DFT results

Within HSE06, Os at the Ga position (Os_{Ga}) in wurtzite gallium(III) nitride (charge +2, spin 1/2, about Cs symmetry, nucleus: N with 1 Os at 1.88 Å and 3 Ga at 2.02 to 2.06 Å, 1.88 Å from the atom with the most spin, mean of 2 alike) is found to have a net p spin on the atom (in its PAW sphere) of 0.038 electrons. The Cu–Sn complex (Cu_{i}–Sn_{Hf}) in m-hafnia (charge +2, spin 1/2, about C1 symmetry, nucleus: O with 1 Cu at 1.91 Å and 3 Hf at 2.15 to 2.21 Å, 1.91 Å from the atom with the most spin) was studied in HSE06, where its net p spin on the atom (in its PAW sphere) equals 0.077 electrons. Within HSE06, La at the Hf position (La_{Hf}) in hafnon (hafnium orthosilicate) (charge 0, spin 1/2, about C1 symmetry, nucleus: O with 1 Si at 1.65 Å and 1 Hf at 2.09 Å, with the most spin) (remark: the defect's images may have set the spin's place) is found to have a net p spin on the atom (in its PAW sphere) of 0.478 electrons. Ru on Zr's site in monoclinic ZrO2 (P21/c) (charge -1, spin 1/2, about C1 symmetry, nucleus: O with 3 Zr at 2.13 to 2.28 Å and 1 Ru at 2.23 Å, 2.23 Å from the atom with the most spin) was studied in HSE06, where its net p spin on the atom (in its PAW sphere) equals 0.003 electrons.